Simulation summary

MACE-MPA-0 (machine-learned potential) predicts that ordered Sn0.25Ge0.5Si0.25O2 (No. 10) has a shear modulus (VRH average) of 124.4 GPa, a modulus of elasticity (Hill average) of 312.1 GPa, a Poisson's ratio νH in the Hill approximation of 0.255, a polycrystalline longitudinal sound velocity of 8.059 km/s, a polycrystalline transverse sound velocity of 4.623 km/s and a ΘD (elastic) of 710.0 K.
HSE06 predicts that MoCo3Si4 (R3) has a calculated VBM–CBM gap of 0.0 eV.
r²SCAN predicts that TiAl (No. 62) has a D(E) averaged from about 0.4 eV below to about 0.4 eV above EF of 0.621 states/eV per atom.
PBEsol predicts that NaIrS2 (No. 160) has a bulk modulus K of 77 GPa.
vdW-DF2 predicts that Sc3GaN (No. 221) has a wavenumber of the lowest-lying optical phonon at the Brillouin zone centre (negative if imaginary) of 132.6 cm-1.
r2SCAN+D3(BJ) predicts that CsNaCdO2 (C2/m) has a mean high-frequency relative permittivity of 3.724 and a static refractive index n(0) averaged over directions of 1.930.
SevenNet-l3i5 (machine-learned potential) predicts that L10 IrMn (+0.75% uniaxial strain along [001]) has a Γ-point frequency of the computational cell's topmost phonon branch of 196.9 cm-1, a strain energy per atom of 0.507 meV atom⁻¹ and a uniaxial stress (tension positive) of 1.661 GPa.
PBEsol gives Ni6SiAs (P4/mmm) a shear modulus (VRH average) of 96.49 GPa, a modulus of elasticity (Hill average) of 253.3 GPa, a single-crystal elastic constant C11 of 330.7 GPa, a single-crystal elastic constant C12 of 173.8 GPa, a single-crystal elastic constant C13 of 171.8 GPa and a single-crystal elastic constant C33 of 328.5 GPa.
PBEsol gives Y2PtTe (No. 166) a ρ × λ (directional average) of 22.30 10⁻¹⁶ Ω m², an ab-plane ρ × λ of 25.36 10⁻¹⁶ Ω m², a ρ × λ parallel to the c axis of 17.97 10⁻¹⁶ Ω m², a Poisson's ratio νH in the Hill approximation of 0.314, a polycrystalline longitudinal sound velocity of 3.787 km/s and a polycrystalline transverse sound velocity of 1.972 km/s.
PET-MAD-S 1.6+D3(BJ) (machine-learned potential) predicts that Be2PAt (No. 122) has a wavenumber of the lowest-lying optical phonon at the Brillouin zone centre (negative if imaginary) of 80.10 cm-1.
RPA@r2SCAN predicts that Ce2N2Se (No. 164) has a formation energy from the elements of -1.8 eV/atom.
HSE06 gives ordered Mg0.4Cd0.2Hg0.2Zn0.2S (No. 8) a calculated VBM–CBM gap of 2.5 eV.
PET-MAD-S 1.6 (machine-learned potential) predicts that Sn2Ge3S2Te3 (Cm) has a formation energy from the elements of -0.2 eV/atom.
r²SCAN gives BeCd3Te4 (No. 160) a calculated VBM–CBM gap of 1.5 eV.
PET-OMat-S (machine-learned potential) predicts that CoAuIn4 (No. 123) has a bulk modulus K of 73 GPa.
PBEsol gives CoNi2InSb (No. 156) (remark: without LO-TO splitting) a maximum zone-center phonon frequency (no LO-TO splitting) of 299 cm-1.